Simulation summary

| Compound | Symmetry | Case | Functional | Remark | Result |
|---|---|---|---|---|---|
| CdC12N2H10Br2(01-1) surface | P-1 | H-terminated, with Br beneath | r²SCAN+rVV10 | - | E − E_VBM of occupied surface states 0.29 eV; isotropic part of the surface stress tensor (positive for tension) -0.1 N/m |
| Ni2Ba2ClF7(001) surface | P21/m | Cl-terminated, with Ba beneath | r²SCAN+U | - | E − E_VBM of occupied surface states 0.13 eV; unoccupied surface-state position below the conduction band edge 0.32 eV; isotropic part of the surface stress tensor (positive for tension) 0.5 N/m |
| δ′-strontium metasilicate(100) surface | - | O-terminated, with O and Si beneath | r2SCAN meta-GGA | - | E − E_VBM of occupied surface states 0.52 eV; unoccupied surface-state position below the conduction band edge 0.41 eV; isotropic part of the surface stress tensor (positive for tension) -0.4 N/m |
| TiAl4O8(001) surface | C2/m | O-terminated, with Al beneath | r2SCAN meta-GGA | - | E − E_VBM of occupied surface states 1.82 eV; isotropic part of the surface stress tensor (positive for tension) 1.7 N/m |
| cobalt pyroborate(10-2) surface | P-1 | O-terminated, with O and Co2B2O beneath | r²SCAN+U | - | E − E_VBM of occupied surface states 0.29 eV; isotropic part of the surface stress tensor (positive for tension) 1.1 N/m |
| YCrS3 | Pnma | (121) surface, ending in S (out of 3 S) over 2 S (out of 3 S) and S | r2SCAN meta-GGA | - | E − E_VBM of occupied surface states 0.42 eV; unoccupied surface-state position below the conduction band edge 0.17 eV; isotropic part of the surface stress tensor (positive for tension) 1.2 N/m |
| CaNiH3BP2O10 | C2/c | (10-1) surface, ending in O (out of 3 O) over PO, H, 2 O (out of 3 O) and O | r²SCAN+U | - | E − E_VBM of occupied surface states 1.21 eV; unoccupied surface-state position below the conduction band edge 0.52 eV; isotropic part of the surface stress tensor (positive for tension) 0.0 N/m |
| tetragonal lanthanum oxychloride(103) surface | P4/nmm | Cl-terminated, with LaO beneath | r2SCAN meta-GGA | - | E − E_VBM of occupied surface states 0.23 eV; isotropic part of the surface stress tensor (positive for tension) 0.9 N/m |
| Te2Se(11-20) surface | R3m | Te2Se-terminated, with Te2Se beneath | r²SCAN+rVV10 | - | E − E_VBM of occupied surface states 0.17 eV; isotropic part of the surface stress tensor (positive for tension) -0.1 N/m |
| cesium cobaltinitrite(110) surface | Fm-3 | terminated by O (out of N2O), with 2 O, 2 N (out of N2O) and O beneath | r²SCAN+U | - | E − E_VBM of occupied surface states 0.61 eV; isotropic part of the surface stress tensor (positive for tension) 0.0 N/m |
| Zn3(BO3)2 | P-1 | (110) surface, ending in ZnO over Zn2O3 | r2SCAN meta-GGA | - | E − E_VBM of occupied surface states 0.56 eV; isotropic part of the surface stress tensor (positive for tension) 0.0 N/m |
| RhTbO3(100) surface | Pnma | terminated by 2 O, with Tb beneath | r2SCAN meta-GGA | 4f levels left out | E − E_VBM of occupied surface states 0.13 eV; unoccupied surface-state position below the conduction band edge 0.51 eV; isotropic part of the surface stress tensor (positive for tension) 0.8 N/m |